compound, case, functional, remark, binding energy of the reactant on the surface before reaction (negative if bound) [eV], "final-state energy before desorption, relative to the separated reactants [eV]", "reaction energy from the separated reactants to the separated products, in the surface's lowest form found [eV]"
GaF₃(01-12) with a single GaF₃ unit added, "ligand transfer F* + Hacac → acac* + HF, which hands acac to the added Ga atom (originally bonded to 6 F), 2.01 nm² slab cell", RPBE//r2SCAN+rVV10, not checked against measurements, -0.72, -0.15, 0.47